Computed values

HfO2 in the tetragonal P42/nmc phase, clamped to the polar phase's (001) plane at +1% biaxial strain, in its own lowest orientation by r2SCAN+rVV10 => mean Born charge of hafnium 5.24 e, mean Born charge of oxygen -2.62 e